{"compound": "Ca5(O2)4Cl2", "space_group": "C2", "method": "an optimally tuned hybrid", "computed E_gap [eV]": 7.4}
{"compound": "MgHfN2", "space_group": "R-3m", "method": "r2SCAN+rVV10", "mass density [g/cm^3]": 8.60, "cohesive energy Ec [eV atom⁻¹]": 6.25}
{"compound": "K2Cd(N3)4", "space_group": "C222", "method": "r2SCAN meta-GGA", "magnetic moment [μB/atom]": 0.0}
{"compound": "Cl7 Cu1 Sc1 W1", "space_group": "No. 2", "method": "r2SCAN+rVV10", "heat of formation [eV atom⁻¹]": -1.5}
{"compound": "F5 Fe1 Ni2 O1", "space_group": "No. 113", "method": "r2SCAN+U", "computed E_gap [eV]": 2.5}
{"compound": "Ba1 Fe1 H1 O3", "space_group": "No. 46", "method": "r2SCAN+rVV10", "largest atomic magnetic moment [μ_B]": 3.67, "saturation magnetization [T]": 0.00, "energy of the lowest non-ferromagnetic order relative to the ferromagnetic state [meV per magnetic atom]": -321}
{"compound": "F4 Mn2 O1 Sn1", "space_group": "No. 44", "method": "r2SCAN meta-GGA", "mass density [g/cm^3]": 4.70, "decomposition energy ΔEd (compound minus competing phases) [meV atom⁻¹]": 108, "cohesive energy Ec [eV atom⁻¹]": 4.42}
{"compound": "H4 Na1 V1", "space_group": "No. 174", "method": "r2SCAN meta-GGA", "heat of formation [eV atom⁻¹]": -0.2}
{"compound": "Hg1 Si1 Sr1 Te4", "space_group": "No. 5", "method": "r2SCAN meta-GGA", "average volume per atom [Å³ per atom]": 35}
{"compound": "Ag2 Se1", "space_group": "No. 227", "method": "DFT (PBE)", "mass density [g/cm^3]": 2.62, "decomposition energy ΔEd (compound minus competing phases) [meV atom⁻¹]": 121, "cohesive energy Ec [eV atom⁻¹]": 2.53, "measured": "Ag2 Se1 (P212121): cohesive energy = 2.91 eV per atom (heats of formation); Ag2 Se1 (orthorhombic, P212121): density = 8.237 g/cm³ (293 K, X-ray diffraction)"}
{"compound": "Ag1 I4 Mn1 Na1", "space_group": "No. 82", "method": "r2SCAN+rVV10", "heat of formation [eV atom⁻¹]": -0.8}
{"compound": "Sb4 Sr7", "space_group": "No. 12", "method": "r2SCAN meta-GGA", "average volume per atom [Å³ per atom]": 39}